crystal, system, functional, remark, result
"dissociative electron ionization of gas-phase Co(CO)2(NO)(py) in which the charge goes to the released pyridine, with neutral Co(CO)2(NO) and 2 outgoing electrons", py: pyridine, ωB97M-V//ωB97X-D3(BJ), not checked against measurements; spin-contaminated, 0 K thermochemical threshold energy 10.19 eV
4H-carborundum, "Be–B defect pair (Be_Si–B_C), 4H polytype, charge 0, spin 1/2, on the hexagonal site of Si and the quasi-cubic site of C, about Cs symmetry, nucleus: B with 3 Si at 1.93 to 1.96 Å, part of the defect and with the most spin", DD-PBE0 on HSE06 geometries, this charge is never the stable one; probably depends on the cell's size, isotropic ¹¹B hyperfine coupling constant 0.05 MHz; axial part b of the boron-11 hyperfine tensor (where A∥ = a + 2b) 10.9 MHz; ¹¹B quadrupolar coupling constant CQ 5.12 MHz; Voronoi atomic spin population ρ 0.127 electrons
m-hafnium(IV) oxide, "Si–Nb defect pair (Si_Hf–Nb_Hf), spin magnetic moments of 1 and 0 μB in charge states +2 and +1, respectively", HSE06, the same atoms are lower as another defect; the host also self-traps holes; such energies were too low in their lab check, "vertical valence-band-to-defect transition energy, initial charge +2 2.02 eV"
Ga–N bond cleavage in Ga(OH)F(H2O)-NHGa(OH)2(H2O) (a cluster model of GaN) by OH⁻ in aqueous solution, "reactants plus 3 explicit H2O, etchant conc. 1 M, hydrolysis route", ωB97M-V/SMD//B3LYP-D4, "this method missed its lab check; includes the metal's uptake of water; the metal may hold too few waters; forms with a further bridge, which can be much lower, were left out", ΔEel(separated reactants → reactant complex) -145.1 kJ/mol; TS electronic energy relative to free reactants (Ga-N bond breaking) -84.7 kJ/mol; electronic energy of the product complex relative to the isolated reactants -150.6 kJ/mol
hydroxylated (0001) surface of α-Al2O3 with a bridging OH density of 15.3 nm⁻², "reaction O-AlMe(OiPr)* + H2O2 → O-Al(OMe)(OiPr)* + H2O (oxidant's insertion; following O-H* + AlMe2(OiPr) → O-AlMe(OiPr)* + CH4; the grafted Al is bonded to one O and one OH of the surface), lateral cell area of 1.37 nm²", transition-state theory on HSE06-D3(BJ)//r²SCAN+rVV10, not checked against measurements, "log10 k (s⁻¹) for barrier crossing from the adsorbed state, 400 °C 5.3"
short-circuited Ru(0001)/HfO2(111)/Ru(0001) capacitor with a polar Pca2_1 film, "6 cation planes thick, hcp Ru strained to fit the film, abrupt single-domain model, polarization counted from cubic fluorite, with 1/2 O added for each outermost cation at its top interface", LDA on r²SCAN+rVV10 geometries, not checked against measurements, "Δ[(φn,top + φn,bottom)/2] between polarization states (up − down) 0.01 eV; energy difference between the two polarisation directions (upward minus downward) -0.51 J m-2"
Ru(0001) with one fcc-bound H atom per top-layer Ru atom, "C atom (in a molecule with no bond to the surface; bonded to 3 H and Si; one of 3 alike) of intact adsorbed trimethyl(pyrrolidino)silane, surface concentration Γ = 0.99 nm⁻²", r²SCAN+rVV10, -, carbon–hydrogen bond length 1.09 Å; carbon–silicon bond length 1.86 Å; vertical position with respect to the top non-H surface atom prior to adsorption 4.1 Å
subsurface phosphorus occupying an interstitial position in Al-terminated Al3Ti(110), "P areal density 1.4 nm⁻², energetically preferred site in the top 2.15 Å of the solid", rev-vdW-DF2, "this method missed its lab check on pure metals; a host atom moved far off its site; metastable, as a structure with a displaced host atom lies over 1 eV lower", "energy change on absorbing one phosphorus atom from PH3 gas, leaving 3/2 H2 in the gas phase (negative if energy is released) 0.65 eV; relative energy vs. surface P 1.70 eV"